First-principles data

Crystal, Space group, System, Theory, Workfunction [eV]
Ti4AuZnC2(11-20) surface, "P-6m2, #187", 4.5 Å film, HSE06 hybrid DFT, 3.5